Simulation summary

* Ti2LiAl3 (space group Cmmm): PBEsol bulk modulus 93 GPa
* BaZn4La (space group F-43m, no. 216): PBEsol bulk modulus 51 GPa